orthorhombic SnP$_{2}$Se$_{6}$ (Fdd2, No. 43)
functional: r2SCAN+rVV10
volume: 28.7 Å³ per atom

tetragonal LiMgCuSi$_{2}$ (I-4m2, No. 119)
functional: r²SCAN
density: 3.26 g/cm³
energy above competing phases: 133 meV/atom
cohesive energy: 3.37 eV/atom
states at Fermi level: 0.27 per eV per atom

Li4FeSb2 (P4/nmm)
functional: r²SCAN
density-of-states mass of the electrons: 1.74 mₑ
electron mass in the lightest direction: 0.76 mₑ
electrons' distance to the next band at their edge: 0.58 eV
density-of-states mass of the holes: 3.45 mₑ
hole mass in the lightest direction: 0.75 mₑ
hole mass in the heaviest direction: 8.58 mₑ

cubic NaPd$_{2}$Sb (Fm-3m, No. 225)
functional: linear response in PBEsol
electron-phonon coupling λ: 0.67

tetragonal YAu$_{2}$ (I4/mmm, No. 139)
functional: r²SCAN
volume: 20.9 Å³ per atom

tetragonal KMnSe$_{2}$ (I-4m2, No. 119)
functional: r²SCAN
volume: 26.7 Å³ per atom

monoclinic Rh$_{3}$S$_{4}$ (C2/m, No. 12)
functional: r²SCAN
density: 6.37 g/cm³
energy above competing phases: 88 meV/atom
cohesive energy: 4.55 eV/atom
states at Fermi level: 0.36 per eV per atom

trigonal MgSeI$_{6}$ (P312, No. 149)
functional: optB86b-vdW
net moment: 0.00 μB per atom

GaSiO2(PO4) (P1)
functional: r2SCAN, of the electrons alone, at long wavelengths
refractive index: 1.592
birefringence: 0.018

chalcopyrite copper gallium ditelluride
functional: r²SCAN
density: 5.90 g/cm³
energy above competing phases: -36 meV/atom
cohesive energy: 3.16 eV/atom
lab value: density = 5.99 g/cm³ (chalcopyrite), cohesive energy = 3.239 eV per atom (heat of atomization)

orthorhombic LuBC (Cmcm, No. 63)
functional: r2SCAN+rVV10
volume: 11.8 Å³ per atom

trigonal CsNbO$_{2}$F$_{2}$ (P31m, No. 157)
functional: r2SCAN+rVV10
computed band gap: 3.62 eV